Simulation summary

According to optB88-vdW, TiSn2S3Se3 (P3m1) (remark: doubtful: the gap is so narrow that the bands may be inverted) has a hole effective mass m_h* harmonically averaged over directions of 0.201 m₀.

According to PBEsol, InNaLi₂Cl₆ (R3, no. 146) (remark: doubtful) has a hole effective mass m_h* harmonically averaged over directions of 2.437 m₀.

At the PBEsol level, TiZnBaSe₄ (P4/nbm, no. 125) shows a hole effective mass m_h* harmonically averaged over directions of 0.703 m₀, a Voigt–Reuss–Hill shear modulus of 16.50 GPa, a Hill Young's modulus E_H of 41.91 GPa, an elastic stiffness coefficient c11 of 53.41 GPa and an elastic stiffness coefficient c12 of 16.63 GPa.

According to r2SCAN, Zr₄HfS₃Se₇ (P3m1, no. 156) has a hole effective mass m_h* harmonically averaged over directions of 0.300 m₀.

According to TASK, YLaCN₂O₂ (P3m1, no. 156) (remark: doubtful) has a hole effective mass m_h* harmonically averaged over directions of 1.974 m₀.

At the optB88-vdW level, GaInLu₂N₄ (Amm2, no. 38) shows a hole effective mass m_h* harmonically averaged over directions of 1.169 m₀.

According to PBEsol, BiScCd₂O₆ (R3, no. 146) has a hole effective mass m_h* harmonically averaged over directions of 2.534 m₀, a Voigt–Reuss–Hill shear modulus of 62.13 GPa, a Hill Young's modulus E_H of 163.4 GPa, an elastic stiffness coefficient c11 of 261.1 GPa and an elastic stiffness coefficient c12 of 132.0 GPa.

At the SG4 level, Sn₂Zn₂P₃Sb (C2, no. 5) shows a hole effective mass m_h* harmonically averaged over directions of 0.091 m₀.

According to PBEsol, CsRbSe (P4/nmm, no. 129) (remark: doubtful) has a hole effective mass m_h* harmonically averaged over directions of 1.720 m₀.

At the mBEEF level, ZrLa₂CaO₆ (R3, no. 146) (remark: doubtful) shows a hole effective mass m_h* harmonically averaged over directions of 2.368 m₀.

At the TASK level, Zn₂HgCdTe₄ (P3m1, no. 156) shows a hole effective mass m_h* harmonically averaged over directions of 0.260 m₀.

At the SCAN+rVV10 level, potassium metaborate (KBO₂) (I4̄2d, no. 122) shows a hole effective mass m_h* harmonically averaged over directions of 1.479 m₀.

At the r2SCAN level, Li₆OTe₂ (Fm3̄m, no. 225) shows a hole effective mass m_h* harmonically averaged over directions of 0.403 m₀.

According to vdW-DF3-opt1, HfCs₂Cl₄Br₂ (C2/m, no. 12) (remark: doubtful) has a hole effective mass m_h* harmonically averaged over directions of 2.295 m₀.

According to r2SCAN, HgCdC₄N₄SeS₃ (P1, no. 1) (remark: doubtful) has a hole effective mass m_h* harmonically averaged over directions of 5.029 m₀.

According to PBEsol, Na2HPS4 (P1) has a hole effective mass m_h* harmonically averaged over directions of 1.553 m₀, a Voigt–Reuss–Hill shear modulus of 5.29 GPa, a Hill Young's modulus E_H of 13.99 GPa, a polycrystalline Poisson's ratio ν (Hill average) of 0.322 and a longitudinal wave speed c_L in a polycrystal of 3.234 km/s.

According to OFR2, TlBaO₆I (P312, no. 149) (remark: doubtful) has a hole effective mass m_h* harmonically averaged over directions of 5.442 m₀.

At the r²SCAN+D3(BJ)-ATM level, Zn₈S₆TeSe (Pm, no. 6) shows a hole effective mass m_h* harmonically averaged over directions of 0.457 m₀.

At the PBEsol level, In₂CaS₃O (Cm, no. 8) (remark: doubtful) shows a hole effective mass m_h* harmonically averaged over directions of 0.641 m₀.

According to r2SCAN, Ba2ZnO3 (Pnma) (remark: doubtful) has a hole effective mass m_h* harmonically averaged over directions of 1.562 m₀.

At the PBEsol level, Mg₂SiGeAs₄ (I4̄, no. 82) shows a hole effective mass m_h* harmonically averaged over directions of 0.198 m₀, a Voigt–Reuss–Hill shear modulus of 25.85 GPa, a Hill Young's modulus E_H of 67.73 GPa, an elastic stiffness coefficient c11 of 92.09 GPa and an elastic stiffness coefficient c12 of 44.36 GPa.

According to r2SCAN, MgGeF4 (Amm2) has a hole effective mass m_h* harmonically averaged over directions of 2.189 m₀.

At the WC level, ScLa₂Cs₃S₆ (Cm, no. 8) (remark: doubtful) shows a hole effective mass m_h* harmonically averaged over directions of 0.856 m₀.

At the PBEsol level, PTaO₄ (Amm2, no. 38) (remark: doubtful) shows a hole effective mass m_h* harmonically averaged over directions of 1.733 m₀.